DFT-r2SCAN run on ScAgZn₂(110) surface (space group Fm3̄m), 13.5 Å film finished: work function = 4.0 eV